Simulation summary

WC-type molybdenum mononitride
functional: r²SCAN
absolute value of eQV_zz/h at the nitrogen nucleus: 0.046 MHz
highest NQR transition frequency for N: 0.035 MHz